Computed values

Formula, Symmetry, Case, Functional, Remark, Heat of formation [eV atom⁻¹]
RhCuAg7, Imm2, -, r²SCAN+SOC, doubtful: it includes the strain energy of another functional's geometry, 0.1
MgPt5Ag2, I4/mmm, -, WC, doubtful: it includes the strain energy of another functional's geometry, -0.3
Ta4Rh5, "I4/mmm, No. 139", -, r²SCAN+SOC, doubtful: it includes the strain energy of another functional's geometry, -0.5
ordered PbS0.2Te0.8, "C2/m, No. 12", -, PET-OMat-S (machine-learned potential), -, -0.4
TaSe2, P-6m2, -, rev-vdW-DF2, doubtful: it includes the strain energy of another functional's geometry, -0.8
InBi2Te4, R-3m, -, LDA, doubtful: it includes the strain energy of another functional's geometry, -0.2
Mg4Rh8AlSi3, "Pm-3m, No. 221", -, HSE06, -, -1.0
Zr2Pd4ZnAl, "P-3m1, No. 164", -, LDA, doubtful: it includes the strain energy of another functional's geometry, -0.8
V3Rh7, "C2/m, No. 12", -, r2SCAN, -, -0.4
MgPb6S7, C2/m, -, PBEsol, -, -0.7
La5YC3Se3, "Cm, No. 8", -, HSE06, -, -1.2
Ba4Sn3Ge9, Cm, -, r2SCAN, -, -0.4
Mg3Rh3In, "R-3m, No. 166", -, LDA, doubtful: it includes the strain energy of another functional's geometry, -0.5
Mg6In2N, "Fm-3m, No. 225", -, r²SCAN+D3(BJ)-ATM+SOC, -, -0.3
Cu2HgSnS2Se2, "P1, No. 1", -, PET-OMAD-S (machine-learned potential), -, -0.3
Ca2Pd4AgSb3, "P-4m2, No. 115", -, MACE-MPA-0 (machine-learned potential), -, -0.7
K2Se5, "C2/m, No. 12", -, LAK, doubtful: it includes the strain energy of another functional's geometry, -0.7
Sr2MgV2O8, "R-3m, No. 166", -, WC, doubtful: it includes the strain energy of another functional's geometry, -2.7
Ca2Nb4IrPt3, Amm2, -, PBEsol, -, -0.4
Ca4PS2Cl, I4/mmm, -, SevenNet-0 (machine-learned potential), -, -1.9
FeCoPtNi, "I-4m2, No. 119", -, r2SCAN, -, -0.2
Mg3La4Y, P4/mmm, -, r2SCAN, -, -0.1
CaRuB, "P4/nmm, No. 129", -, LDA, doubtful: it includes the strain energy of another functional's geometry, -0.3
HfZrPdS6, "P1, No. 1", -, PET-MAD-S 1.6 (machine-learned potential), -, -1.2
Nb2RhS6, C2/m, "sheet, 1 layer", rMS-RPBEl, doubtful: it includes the strain energy of another functional's geometry, -0.8
Y5ZrN6, "C2/m, No. 12", -, HSE06, doubtful: it includes the strain energy of another functional's geometry, -1.9
ordered Al1.5Ga0.5S3, "Cm, No. 8", -, r²SCAN+D3(BJ), doubtful: it includes the strain energy of another functional's geometry, -1.2
NbW4S10, "Cm, No. 8", "sheet, 1 layer", r²SCAN+D3(BJ), -, -1.0
Zr2PS2, R-3m, "sheet, 1 layer", r²SCAN+D3(BJ), -, -1.7
TaAs, P63/mmc, -, HSE06, doubtful: it includes the strain energy of another functional's geometry, -0.6
HfAuIn, Cmcm, -, r²SCAN+SOC, doubtful: it includes the strain energy of another functional's geometry, -0.4
Sr4Zn3F14, P-62m, -, LDA, doubtful: it includes the strain energy of another functional's geometry, -3.6